At the transition-state theory on ωB97M-V//r2SCAN+rVV10 level, the reaction O-H* + Ru(PhEt)(Et-chd) → O-Ru(PhEt)(Et-chd·H)* (Ru(PhEt)(Et-chd) = (1-ethyl-1,4-cyclohexadiene)(ethylbenzene)ruthenium) at a full inhibitor layer of (dimethylamino)trimethylsilane (bound by SiMe3(NMe2) + H* → SiC3H9* + C2H7N; 0.7 per nm²) on SiOCH model surface of methylated a-SiO2 (2.8 Si-CH3/nm², 1.4 OH/nm²) (10 Pa gas pressure, 1.45 nm² cell) (remark: not checked against measurements; a spectator ligand has slipped on or left its metal; crowded by its periodic images; one patch of a glass that a learned potential made; the slab may have a lower form; with estimated vibrations) shows a Arrhenius activation energy of the reaction from the adsorbed state (250 °C) of 2.39 eV, a log10 of the rate constant of the reaction from the adsorbed state in s⁻¹ (250 °C) of -10.3 and a log10 of the forward rate per site in s⁻¹, ignoring the reverse reaction (250 °C) of -17.7.

At the transition-state theory on optB88-vdW//r2SCAN+rVV10 level, the reaction O-H* + MoCl5 → O-MoCl4* + HCl at a full inhibitor layer of butylsilane (bound by SiH3(nBu) + H* → SiC4H11* + H2; 2.7 per nm²), less one molecule per cell, on amorphous Al2O3 surface bearing 7.2 OH groups per nm² (10 Pa gas pressure, 1.11 nm² cell) (remark: not checked against measurements; one patch of a glass that a learned potential made; the slab has a lower form; with estimated vibrations) shows a Arrhenius activation energy of the reaction from the adsorbed state (400 °C) of 0.98 eV, a log10 of the rate constant of the reaction from the adsorbed state in s⁻¹ (400 °C) of 5.8, a log10 of the reverse rate constant in s⁻¹ (400 °C) of 11.4 and a log10 of the reaction probability per collision (400 °C) of -2.7.

According to transition-state theory on rev-vdW-DF2//r2SCAN+rVV10, the reaction Ru(dmbd)(CO)3 → Ru(dmbd)(CO)2* + CO (Ru(dmbd)(CO)3 = tricarbonyl(2,3-dimethylbutadiene)ruthenium) at a full inhibitor layer of acetic acid (bound by AcOH + NH2* → C2H3O2* + NH3; 4.3 per nm²), less one molecule per cell, on amorphous Si3N4 film surface with NH2 and NH site densities of 4.3 and 4.3 nm⁻², respectively (10 Pa gas pressure, 1.16 nm² cell) (remark: not checked against measurements; an unconfirmed saddle; its edge-sharing tetrahedra may be unusually reactive; one patch of a glass that a learned potential made; the slab has a lower form; with estimated vibrations) has a Arrhenius activation energy of the reaction from the adsorbed state (250 °C) of 2.06 eV, a log10 of the rate constant of the reaction from the adsorbed state in s⁻¹ (250 °C) of -5.7, a log10 of the reverse rate constant in s⁻¹ (250 °C) of 6.2 and a log10 of the reaction probability per collision (250 °C) of -18.7.

At the transition-state theory on optB88-vdW//r2SCAN+rVV10 level, the reaction HfCp(NMe2)3 → C11H22HfN3* + H* (by C-H scission; HfCp(NMe2)3 = (cyclopentadienyl)tris(dimethylamido)hafnium) at a full inhibitor layer of trimethylamine (bound by NMe3 → C3H8N* + ½ H2; 3.2 per nm²), less one molecule per cell, on clean Ru(0001) (10 Pa gas pressure, 1.57 nm² cell) (remark: not checked against measurements; with estimated vibrations) shows a Arrhenius activation energy of the reaction from the adsorbed state (250 °C) of 0.44 eV, a log10 of the rate constant of the reaction from the adsorbed state in s⁻¹ (250 °C) of 4.1, a log10 of the reverse rate constant in s⁻¹ (250 °C) of 7.6 and a log10 of the reaction probability per collision (250 °C) of -4.7.

According to transition-state theory on r2SCAN+rVV10, the reaction WCl5 → WCl4* + Cl* at a full inhibitor layer of acetylacetone (enol) (bound by Hacac → C5H7O2* + ½ H2; 2.7 per nm²), less one molecule per cell, on bare W(110) (1.48 nm² cell, gas at 10 Pa) (remark: not checked against measurements; with estimated vibrations) has a Arrhenius activation energy of the reaction from the adsorbed state (400 °C) of 0.35 eV, a log10 of the prefactor of the reaction from the adsorbed state in s⁻¹ (400 °C) of 13.2, a log10 of the rate constant of the reaction from the adsorbed state in s⁻¹ (400 °C) of 10.6, a log10 of the reverse rate constant in s⁻¹ (400 °C) of 12.6 and a log10 of the forward rate per site in s⁻¹, ignoring the reverse reaction (400 °C) of 4.0.

At the transition-state theory on rev-vdW-DF2//r2SCAN+rVV10 level, the reaction SiPh(OMe)3 → C9H13O3Si* + H* (by C-H scission; SiPh(OMe)3 = trimethoxy(phenyl)silane) on clean Cu(111) (10 Pa gas pressure, 1.48 nm² cell) (remark: this method missed its lab check on sticking probabilities) shows a Arrhenius activation energy of the reaction from the adsorbed state (250 °C) of 1.28 eV, a log10 of the rate constant of the reaction from the adsorbed state in s⁻¹ (250 °C) of 0.7, a log10 of the reverse rate constant in s⁻¹ (250 °C) of 6.7 and a log10 of the reaction probability per collision (250 °C) of -10.8.

At the transition-state theory on r2SCAN+rVV10 level, the reaction Hf(NMe2)4 → HfC8H24N4(H)* (in which the surface's O-H bond parts, with what it took from the surface in brackets; Hf(NMe2)4 = tetrakis(dimethylamido)hafnium) at a full inhibitor layer of hexafluoroacetylacetone (enol) (bound by Hhfac + OH* → C5HO2F6* + H2O; 2.5 per nm²) on amorphous HfO2 surface bearing 6.7 OH groups per nm² (10 Pa gas pressure, 1.19 nm² cell) (remark: not checked against measurements; an unconfirmed saddle; one patch of a glass that a learned potential made; with estimated vibrations) shows a Arrhenius activation energy of the reaction from the adsorbed state (250 °C) of 0.66 eV, a log10 of the prefactor of the reaction from the adsorbed state in s⁻¹ (250 °C) of 8.7, a log10 of the rate constant of the reaction from the adsorbed state in s⁻¹ (250 °C) of 2.3 and a log10 of the forward rate per site in s⁻¹, ignoring the reverse reaction (250 °C) of -7.2.

At the transition-state theory on r2SCAN+rVV10 level, the reaction MoCp2H2 → MoH2(C5H5)* + C5H5* (MoCp2H2 = bis(cyclopentadienyl)dihydridomolybdenum) at a full inhibitor layer of bis(dimethylamino)dimethylsilane (bound by SiMe2(NMe2)2 → SiC4H12N* + C2H6N*; 1.1 per nm²) on bare (100) face of TiN (10 Pa gas pressure, 1.78 nm² cell) (remark: not checked against measurements; its electronic state is in doubt; with estimated vibrations) shows a Arrhenius activation energy of the reaction from the adsorbed state (250 °C) of 1.99 eV, a log10 of the prefactor of the reaction from the adsorbed state in s⁻¹ (250 °C) of 12.3 and a log10 of the rate constant of the reaction from the adsorbed state in s⁻¹ (250 °C) of -6.8.

At the transition-state theory on rev-vdW-DF2//r2SCAN+rVV10 level, the reaction MoO2Cl2 → MoOCl2* + O* at a full inhibitor layer of 1-hexyne (bound by BuCCH → C6H9* + ½ H2; 5.9 per nm²) on bare Mo(110) (1.54 nm² cell, gas at 10 Pa) (remark: not checked against measurements; from a constrained structure, not a true saddle; the inhibitors move aside, over an unknown barrier; the top may be a constrained point on the way into the layer; with estimated vibrations) shows a Arrhenius activation energy of the reaction from the adsorbed state (400 °C) of 2.81 eV, a log10 of the rate constant of the reaction from the adsorbed state in s⁻¹ (400 °C) of -8.9, a log10 of the reverse rate constant in s⁻¹ (400 °C) of -12.6 and a log10 of the reaction probability per collision (400 °C) of -23.5.

According to transition-state theory on optB88-vdW//r2SCAN+rVV10, the reaction O-H* + MoCl5 → O-MoCl4* + HCl at a full inhibitor layer of (dimethylamino)trimethylsilane (bound by SiMe3(NMe2) + H* → SiC3H9* + C2H7N; 3.9 per nm²), less one molecule per cell, on amorphous Ta2O5 with 4.7 OH per nm² (1.27 nm² cell, gas at 10 Pa) (remark: not checked against measurements; from a constrained structure, not a true saddle; one patch of a glass that a learned potential made; the slab has a lower form; the true top may be higher; with estimated vibrations) has a Arrhenius activation energy of the reaction from the adsorbed state (400 °C) of 1.34 eV, a log10 of the rate constant of the reaction from the adsorbed state in s⁻¹ (400 °C) of 2.4 and a log10 of the reaction probability per collision (400 °C) of -10.2.

At the transition-state theory on rev-vdW-DF2//r2SCAN+rVV10 level, the reaction Ru(EtCp)2 → C14H17Ru* + H* (by C-H scission; Ru(EtCp)2 = bis(ethylcyclopentadienyl)ruthenium) at a full inhibitor layer of acetic acid (bound by AcOH + OH* → C2H3O2* + H2O; 5.6 per nm²) on Cu2O(100) with 5.6 bridging OH/nm² (model of native copper oxide) (10 Pa gas pressure, 1.43 nm² cell) (remark: not checked against measurements; a higher saddle may lie on the way; other bonds change too; with estimated vibrations) shows a Arrhenius activation energy of the reaction from the adsorbed state (250 °C) of 2.96 eV, a log10 of the rate constant of the reaction from the adsorbed state in s⁻¹ (250 °C) of -14.5, a log10 of the reverse rate constant in s⁻¹ (250 °C) of 7.1 and a log10 of the forward rate per site in s⁻¹, ignoring the reverse reaction (250 °C) of -24.4.